Calculated properties

| Crystal | Space group | System | Functional | Calculated band gap [eV] | experiment |
|---|---|---|---|---|---|
| Mo2W2ReS9Te | Cm | - | rVV10 | 0.00 | - |
| Ga3NPSb | Cm | (010) surface, 7.5 Å film | DFT-HSE06 | 2.00 | - |
| tetragonal ordered Ge0.8Si0.2 (001) | I41/amd, #141 | 14.0 Å film, hydrogen-capped | HISS | 1.83 | bulk Ge0.8Si0.2 (alloy, Fd-3m): band gap 0.86 eV (single crystal) |
| tetragonal ordered Mg0.5Cd0.5S0.5Se0.5 (110) | P4/mmm, #123 | 16.3 Å film | DFT (LDA) | 0.00 | - |
| monoclinic CuBi3O6 (copper bismuth oxide) | P2/m, #10 | (110) surface, 9.5 Å film | HSEsol | 1.29 | - |
| orthorhombic ordered MoS0.5Te1.5 | Pmn21, #31 | - | DFT-HSE06 | 1.08 | - |
| orthorhombic Mo2RhCo intermetallic | Pmmm, #47 | - | DFT (LDA) | 0.00 | - |
| rhombohedral Sc2Pd2Sn intermetallic | R-3m, #166 | - | DFT-PBEsol | 0.00 | - |
| manganese(II) nitride | - | (101) thin film, about 11 Å thick, with Fe for the outermost Mn | PBEsol+DMFT | 0.00 | - |
| CaNiIn4 | Cmcm | (110) surface, 12.7 Å film | HISS | 0.00 | - |
| monoclinic ordered Ga0.5Al0.5As0.25Sb0.75 (010) | Cm, #8 | 4.3 Å film | DFT-HSE06 | 1.97 | - |
| orthorhombic ordered GeSe0.5Te0.5 | Pmc21, #26 | - | MS2 | 0.63 | - |